DFT results

orthorhombic La4In5Se13 (lanthanum indium selenide) in Pbam, no. 55, in the unit cell of La4In5S13 by SevenNet-0 (machine-learned potential) → shear modulus (Hill average) 15.04 GPa, Young's modulus (Hill average) 42.72 GPa, Poisson's ratio (Hill average) 0.420, longitudinal speed of sound in a polycrystal 4.034 km/s, transverse speed of sound in a polycrystal 1.494 km/s, elastic Debye temperature 174.7 K